Calculated properties

We ran r2SCAN+rVV10 on Re9C2N (#189) (remark: doubtful: it includes the strain energy of another functional's geometry) and found that its mixing energy relative to Re3N and Re3C in the P-6m2 structure is -7.843 meV atom⁻¹.